DFT results

amorphous In-Ga-Zn oxide (In:Ga:Zn = 1:4:1), O atom (bonded to 2 Ga and 2 Zn at 1.89 to 2.10 Å), defect-free, quenched sample 7 by r2SCAN meta-GGA (remark: such values missed their lab check; a learned potential made the glass) → quadrupole coupling C_Q of ¹⁷O 3.08 MHz, field-gradient asymmetry η 0.85
non-crystalline In–Ga–Zn oxide with [In]:[Ga]:[Zn] = 2:3:1, O atom (bonded to 1 In and 2 Ga; 3.22 Å from the defect) at an O vacancy (charge 0; the missing O was bonded to 2 Ga and 1 Zn; nearest metals Ga at 0.9 Å, Ga at 2.0 Å, Zn at 2.2 Å, Zn at 2.9 Å and Ga at 3.2 Å) by HSE06 on r2SCAN geometries (remark: such values missed their lab check; a learned potential made the glass; includes a lasting rearrangement of the glass) → quadrupole coupling C_Q of ¹⁷O 5.48 MHz
amorphous ternary oxide containing gallium and zinc in a mole ratio of 2 to 1, O atom (bonded to 3 Ga; 2.52 Å from the defect) at interstitial H (charge -1; as H on metal; nearest metals Zn at 1.7 Å, Ga at 1.7 Å, Ga at 2.8 Å, Ga at 3.0 Å and Ga at 3.4 Å) by LAK on r2SCAN geometries (remark: such values missed their lab check; a learned potential made the glass; usually not the lowest form at this charge) → quadrupole coupling C_Q of ¹⁷O 4.03 MHz
amorphous ternary oxide containing gallium and zinc in a mole ratio of 5 to 1, O atom (bonded to 3 Ga; 3.88 Å from the defect) at an O vacancy holding one H (charge +1; as H on metal; the missing O was bonded to 3 Ga; nearest metals Ga at 1.7 Å, Ga at 2.7 Å, Ga at 2.8 Å, Ga at 3.1 Å and Ga at 3.4 Å) by LAK on r2SCAN geometries (remark: such values missed their lab check; a learned potential made the glass) → quadrupole coupling C_Q of ¹⁷O 2.35 MHz